{"formula": "ZnMg5O6", "sg": "P-3m1, No. 164", "case": "ε_biax = +2.25% in the (0001) plane", "xc": "revM11", "theoretical energy band gap [eV]": 11.23}
{"formula": "Pt6SnPb5", "sg": "R32", "xc": "MACE-MPA-0 (machine-learned potential)", "ΔE_f [eV atom⁻¹]": -0.31}
{"formula": "K3BiTe4", "sg": "I-43m", "xc": "GGA-PBEsol", "G_VRH [GPa]": 4.56, "Young's modulus (Voigt–Reuss–Hill average) [GPa]": 12.23, "elastic stiffness c11 [GPa]": 21.90, "elastic stiffness c12 [GPa]": 8.33, "elastic stiffness c44 [GPa]": 3.47, "Hill-averaged Poisson ratio": 0.341}
{"formula": "Mo5Sc", "sg": "C2/m, No. 12", "case": "P = 6 GPa", "xc": "AM05", "theoretical energy band gap [eV]": 0.00}
{"formula": "ScLaS2", "sg": "P4/mmm, No. 123", "xc": "HISS", "compression modulus [GPa]": 94}
{"formula": "CuMn", "sg": "P4/mmm, No. 123", "xc": "r²SCAN", "remark": "doubtful: it relaxed to a cell whose proportions differ from the given one's by over 8%", "volume [Å³ per atom]": 12.9}
{"formula": "RbCsBr2F2", "sg": "I4mm, No. 107", "case": "P = 2 GPa", "xc": "HSE", "volume [Å³ per atom]": 27.2}
{"formula": "RbK3Po2", "sg": "P-4m2", "xc": "HSE", "theoretical energy band gap [eV]": 2.25}
{"formula": "Sn3Ti2S7Se3", "sg": "P3m1, No. 156", "case": "+1.5% [11-20] uniaxial strain", "xc": "revPBE0", "remark": "doubtful: the cells may differ in a second way, such as a distortion that only some of them made, so their differences needn't come from the stated change", "theoretical energy band gap [eV]": 1.65}
{"formula": "CrB4", "sg": "Immm, No. 71", "case": "ε_biax = -1.6% in the (001) plane", "xc": "PBEsol+DMFT", "maximum PM-phase persistent d-shell moment [μB]": 0.055, "largest instantaneous d-electron local moment [μB]": 1.769, "quasiparticle mass enhancement": 1.103}
{"formula": "CuZrHf2N", "sg": "P4/mmm, No. 123", "case": "cell parameters taken from Hf2ZrAgN", "xc": "HSE", "electronic DOS in a window of about ±0.2 eV centered on the Fermi energy [states/eV per atom]": 0.330}
{"formula": "Bi3O4I", "sg": "P4/mmm", "xc": "GGA-PBEsol", "elastic stiffness c33 [GPa]": 73.77, "elastic stiffness c44 [GPa]": 27.28, "Hill-averaged Poisson ratio": 0.273, "longitudinal sound speed in the polycrystalline material [km s⁻¹]": 3.564, "aggregate shear-wave velocity V_S [km s⁻¹]": 1.991, "Debye temperature from elastic wave velocities [K]": 248.2}
{"formula": "YSc2C2", "sg": "P-3m1", "xc": "rVV10", "electronic DOS in a window of about ±0.4 eV centered on the Fermi energy [states/eV per atom]": 0.489}
{"formula": "Al5Rh4Ir", "sg": "P4/m, No. 83", "xc": "MACE-MPA-0 (machine-learned potential)", "compression modulus [GPa]": 213}
{"formula": "Al7P3As4", "sg": "R3m, No. 160", "xc": "GGA-PBEsol", "wavenumber of the lowest-lying optical phonon at the Brillouin zone centre (negative if imaginary) [cm^-1]": 43.35, "average high-frequency dielectric constant": 8.963, "average κ_L at room temperature [W/m-K]": 38.09, "κ_L perpendicular to c at room temperature [W/m-K]": 45.01, "lattice contribution to the c-axis thermal conductivity at room temperature [W/m-K]": 24.27, "lattice thermal conductivity (κ_xx + κ_yy + κ_zz)/3 at room temperature with one isotope per element [W/m-K]": 38.09}
{"formula": "MgMnPt2", "sg": "Pmmm", "xc": "LDA", "electronic DOS in a window of about ±0.4 eV centered on the Fermi energy [states/eV per atom]": 0.446, "highest spin moment of any atom [μB]": 3.562}